Calculated properties

With r2SCAN, we obtain for MgBeAl4Si2N8 (Pm) a magnetic moment per atom of 0.00 Bohr magnetons per atom.
With r2SCAN, we obtain for RbDy2AlO5 (P2) (remark: 4f moments left out) a magnetic moment per atom of 0.00 Bohr magnetons per atom.